With ωB97X, we obtain for chalcopyrite ZnSnN2 (space group I-42d) a calculated min. direct gap of 5.910 eV.

With HSE06, we obtain for K2ScF5 (space group P4/mmm) a calculated min. direct gap of 8.328 eV, an elastic tensor component C11 of 35.01 GPa, an elastic tensor component C12 of 3.85 GPa, an elastic tensor component C13 of 6.96 GPa, an elastic tensor component C33 of 118.5 GPa and an elastic tensor component C44 of -1.66 GPa.

With DD-r²SCANH, we obtain for In3Ga2P4As (space group Imm2) a calculated min. direct gap of 1.433 eV.

With HSE06, we obtain for GaAl2P3 (space group P3m1) (at 0.5 GPa) a calculated min. direct gap of 3.078 eV.

With HSE06, we obtain for CsLaO8Se2 (space group No. 164) (on the lattice of CsLaS2O8) a calculated min. direct gap of 6.328 eV.

With HSE06, we obtain for Zn5S2SeTe2 (space group Cm) (-2% biaxial strain in the (001) plane) a calculated min. direct gap of 1.932 eV, a strain energy E_s of 5.889 meV atom⁻¹ and a mean in-plane stress σ_∥ (positive = tensile) of -2.003 GPa.

With SCAN+rVV10, we obtain for Al2GaN6Sc3 (space group No. 156) a calculated min. direct gap of 3.429 eV.

With DD-RSH-CAM, we obtain for CsKH2I4 (space group I422) (at 1 GPa) a calculated min. direct gap of 6.005 eV.